When the band of the Mo-O stretch of O bonded to Mo and Si (mixed with the Si-O stretch of O bonded to Mo and Si; one mode per cell) at the reacting site before the step O-MoCl4* + N2H4 → O-MoCl3(NHNH2)* + HCl (earlier: MoCl5 binds at O-H and loses Cl as HCl) on Q³ α-cristobalite SiO2(101) surface (4.9 SiOH nm⁻²) (1.6 nm² cell) is calculated with DFT (PBEsol) (remark: not checked against measurements), the IR intensity per cell with the field normal to the surface is 370 km/mol.